Task: estimate the DFT-PBEsol result for Hf2Ta3WSn2 (Pm).
Answer: atomic volume 19.3 A^3/atom

Q: What does DFT-PBEsol give for BaMgCu (P4/nmm, no. 129)?
A: The atomic volume is 28.3 A^3/atom.

Q: What does DFT (r2SCAN) give for Rb₂Pt₄SeS₅ (Cm, no. 8)?
A: The atomic volume is 24.9 A^3/atom.

Task: estimate the DFT (r2SCAN) result for BaN₃Cl (P2₁/m, no. 11).
Answer: atomic volume 19.4 A^3/atom